According to r²SCAN, YScRh$_{2}$ (space group P4/mmm, #123) has an average Bader volume per Y atom of 14.3 Å^3, an average Bader volume per Sc atom of 10.3 Å^3 and an average Bader volume per Rh atom of 24.1 Å^3.
At the r²SCAN level, La$_{2}$AgZn$_{2}$ (space group P4/mbm, #127) shows a Zn 3d orbital occupancy per atom of 9.9 and an E$_{F}$-referenced center of mass of the occupied Zn 3d partial DOS of -7.27 eV.
According to r²SCAN, Ti$_{2}$TaNb$_{8}$ (space group C2/m, #12) has a lightness (L*) of 78, an a* of 3, a b* of 1 and a metric chroma C*$_{ab}$ of 3.
According to r²SCAN, TmFe6Ga6 (space group Immm) has a Fe–Fe nearest-neighbor distance of 2.49 angstrom, a NN Fe–Ga separation of 2.53 angstrom and a NN Tm–Ga separation of 2.83 angstrom.
According to r²SCAN, LaNiGa$_{2}$Ge (space group Imm2, #44) has a Ga–Ga nearest-neighbor distance of 2.46 angstrom, a NN Ni–Ge separation of 2.49 angstrom and a NN La–Ge separation of 3.21 angstrom.
At the r2SCAN + spin-orbit coupling level, CaTiF$_{6}$ (space group R$\bar{3}$, #148) shows a magnitude of the valence-band spin splitting of 0.00 meV, a valence-band linear Rashba/Dresselhaus spin-splitting coefficient of 0.00 eV Å, a spin splitting Δ$_{CB}$ of 0.00 meV and a conduction-band spin-splitting coefficient α of 0.00 eV Å.
According to r²SCAN, Y2FeAgC (space group P4/mmm) has a plasma frequency ω$_{p}$ of 2.81 eV, a square root of the mean-square Fermi velocity of 3.87 ×10⁵ m/s, a ρ$_{0λ}$ product of 25.7 ×10⁻¹⁶ Ω m², a ħω_p,min of 2.76 eV, a largest intraband plasma frequency of 2.91 eV and a product of resistivity and electron mean free path along the most favourable axis of 25.5 ×10⁻¹⁶ Ω m².
At the r2SCAN+rVV10 level, Ag$_{2}$SiTe$_{2}$Se (space group Cmc2$_{1}$, #36) shows an Ag 4d orbital occupancy per atom of 9.9, a band center ε_4d − E$_{VBM}$ of occupied Ag states of -3.97 eV, a Si 3p orbital occupancy per atom of 2.4, a Te 5s orbital occupancy per atom of 1.8, a band center ε_5s − E$_{VBM}$ of occupied Te states of -11.34 eV and a Te 5p orbital occupancy per atom of 4.5.